DFT results

Formula  Case  Method  Remark  avg. bond length (stretching bonds) [angstrom]
β-Si3N4(0001) surface terminated with 6.0 NH2 and 6.0 NH per nm²  band of the Si-N stretch of NH2 bonded to Si (2 modes per cell) at the reacting site after the step N-H* + Si(nPr)Cl3 → N-Si(nPr)Cl2* + HCl, in-plane cell area of 1.5 nm²  rev-vdW-DF2  the product may have lower forms  1.734
amorphous SiO2 with 4.1 OH per nm²  band of the O-H stretch of hydrogen-bonded OH bonded to Si (one mode per cell) at the reacting site after the step O-H* + SiMe3Cl → O-SiMe2Cl* + CH4, 1.5 nm² cell  PBEsol  one small patch, and a learned potential made the glass; the product may have lower forms  0.989
Si(100)-(2×1) with the dangling bond of each dimer atom saturated by H  band of the Mo-N stretch of N bonded to two C and Mo (mixed with the skeletal bend at Mo bonded to three N and Si; symmetric N-C stretch of CH3 bonded to N; one mode per cell) at the reacting site after the step Si-H* + Mo(NtBu)2(NMe2)2 → Si-Mo(NtBu)2(NMe2)* + HNMe2, in-plane cell area of 1.2 nm²  rev-vdW-DF2  the product may have lower forms  1.958